Calculated properties

We ran one-shot HSE06 on r²SCAN+rVV10 orbitals and geometries on a free-standing (001) film of 6 cation layers cut from polar orthorhombic (Pca21) Hf0.5Zr0.5O2 (polar axis c, Hf and Zr in alternate planes, with 1 × (O added as a peroxide) on each face per 26 Å² cell, faces named by its polarization as cut) (remark: not checked against measurements; the film left that phase as it relaxed, and what it became depends on the search; the k-mesh can miss a band edge) and found that its ionization energy (IE) of the surface toward which the polarization points is 7.92 eV, its IP on the negative side of the polarization is 7.92 eV, its Eea (positively polarised face) is 2.67 eV, its electron affinity of the negative polar surface is 2.67 eV and its calculated electronic band gap (counting any surface states) is 5.24 eV.